Compound & Symmetry & System & Functional & Remark & Result \\
\hline
Sc$_{3}$HfZr$_{2}$Ni$_{6}$ intermetallic & C2/m & - & HSE & - & formation energy from the elements -0.42 eV atom⁻¹ \\
ScTaC2 & R3m & - & SevenNet-0 (machine-learned potential) & doubtful: the cell is unstable against strain in DFT & elastic stiffness c44 73.15 GPa; Poisson's ratio ν$_{H}$ in the Hill approximation 0.317; longitudinal wave velocity of the polycrystalline aggregate 6.113 km/s; S-wave velocity of the polycrystalline material 3.164 km/s; θ$_{D}$^el 457.7 K \\
lanthanum gallium silicide (La$_{2}$GaSi$_{2}$) & P4/mbm & same cell size and shape as Y$_{2}$GaSi$_{2}$ & r²SCAN & - & near-Fermi-level density of states (DOS, window half-width ≈ 0.2 eV) 0.428 states/eV per atom \\
VPtS3Se & P3m1 & - & r²SCAN+D3(BJ) & - & elastic stiffness c13 21.72 GPa; elastic stiffness c33 29.79 GPa; elastic stiffness c44 16.63 GPa; highest spin magnetic moment among all atomic sites 1.272 μ_B; Poisson's ratio ν$_{H}$ in the Hill approximation 0.313 \\
zirconium titanium vanadium arsenide (Zr$_{2}$TiVAs$_{2}$) & Immm & - & LDA & - & near-Fermi-level density of states (DOS, window half-width ≈ 0.4 eV) 0.567 states/eV per atom \\
ordered Sn$_{0.5}$Ge$_{0.125}$Si$_{0.375}$ & Cm & - & optB88-vdW & doubtful: it includes the strain energy of another functional's geometry & formation energy from the elements 0.14 eV atom⁻¹ \\
ordered MgS$_{0.25}$Se$_{0.25}$Te$_{0.5}$ & R3m & - & PET-OMat-S (machine-learned potential) & - & B$_{0}$ 39 GPa \\
potassium mercury antimonide (KHgSb) & P6$_{3}$/mmc & - & rVV10 & - & formation energy from the elements -0.35 eV atom⁻¹ \\
ordered GaP$_{0.2}$As$_{0.8}$ & I$\bar{4}$m2 & - & rev-vdW-DF2 & - & V/N 23.2 A^3/atom \\
molybdenum titanium silicide (Mo$_{2}$TiSi$_{3}$) & Amm2 & uniaxial strain ∥ [010]: +1.5% & r²SCAN & - & longest center-to-vertex distance in the Mo coordination polyhedron 3.247 angstrom; mean transverse strain ε$_{trans}$ -0.322 % \\
Ag3Tl2BiO6 & C2/m & - & PBE0-1/3+SOC & - & calculated E$_{g}$ 3.42 eV \\
tin telluride (Sn$_{5}$Te) & C2/m & - & r²SCAN+SOC & doubtful: it includes the strain energy of another functional's geometry & formation energy from the elements 0.20 eV atom⁻¹ \\
Ag2CdSiTe4 & I-42m & - & GGA-PBEsol & without LO-TO splitting & highest Γ-point phonon frequency 342 cm⁻¹ \\
Zr2AuGa & P4/mmm & - & PET-OMat-S (machine-learned potential) & - & G$_{VRH}$ 37.72 GPa; Hill-averaged Young's modulus 102.0 GPa; elastic stiffness c11 129.2 GPa; elastic stiffness c12 101.7 GPa; elastic stiffness c13 102.8 GPa; elastic stiffness c33 173.0 GPa \\
GeSnO$_{3}$ & R$\bar{3}$c & - & GGA-PBEsol & - & V/N 12.4 A^3/atom \\
CaFeS$_{2}$O$_{8}$ & C2/m & - & GGA-PBEsol & - & net magnetic moment μ 0.33 μB per atom \\
calcium platinum gold phosphide (Ca$_{2}$PtAuP$_{2}$) & P$\bar{6}$m2 & under biaxial strain of +3% in the (001) plane & GGA-PBEsol & - & near-Fermi-level density of states (DOS, window half-width ≈ 0.2 eV) 0.258 states/eV per atom; energy relative to the unstrained structure 12.59 meV per atom; half-trace of the in-plane stress tensor (compression negative) 3.439 GPa \\
NiAs-type titanium(II) selenide & - & - & HISS & - & calculated E$_{g}$ 0.00 eV \\
ZrGaCd$_{2}$ intermetallic & I4/mmm & - & HSE & - & near-Fermi-level density of states (DOS, window half-width ≈ 0.2 eV) 0.647 states/eV per atom; Fermi-surface average of v$_{F}$ 5.359 10⁵ m/s; elastic stiffness c11 101.5 GPa; elastic stiffness c12 117.2 GPa; elastic stiffness c13 56.87 GPa; elastic stiffness c33 92.20 GPa \\
Sc$_{3}$Pt$_{2}$Al intermetallic & Immm & under biaxial strain of -1% in the (001) plane & GGA-PBEsol & - & V/N 18.3 A^3/atom \\
YCuAu4 & R3m & - & PET-MAD-S 1.6 (machine-learned potential) & - & formation energy from the elements -0.48 eV atom⁻¹ \\
ordered La$_{3}$Zn$_{2}$Al$_{0.5}$In$_{0.5}$ & I4/mmm & - & AM05 & - & near-Fermi-level density of states (DOS, window half-width ≈ 0.4 eV) 0.904 states/eV per atom \\
MoNi intermetallic & Pmma & applied [001]–[100] shear of +4.5% & r²SCAN & - & near-Fermi-level density of states (DOS, window half-width ≈ 0.2 eV) 0.845 states/eV per atom; Fermi-surface average of v$_{F}$ 3.356 10⁵ m/s; energy relative to the unstrained structure 9.000 meV per atom; shear stress 4.873 GPa \\
RhPtCuAl intermetallic & Pmmm & - & HSE & without LO-TO splitting & highest Γ-point phonon frequency 278 cm⁻¹ \\